DFT results

tetragonal Au$_2$PtSc (P4mm, no. 99) by r2SCAN → energy width ΔE of the hyperbolic window 0.00 eV, mean imaginary dielectric constant ε₂ due to interband transitions at wavelengths of 800 to 2500 nm 11
triclinic C$_8$H$_{12}$I$_2$N$_4$Se$_2$ (P$\bar{1}$, no. 2) by r2SCAN + spin-orbit coupling → energy separation of the spin-split valence bands 0.00 meV, valence-band spin-splitting constant 0.00 eV Å, conduction-band spin splitting 0.00 meV, conduction-band spin-splitting constant α 0.00 eV Å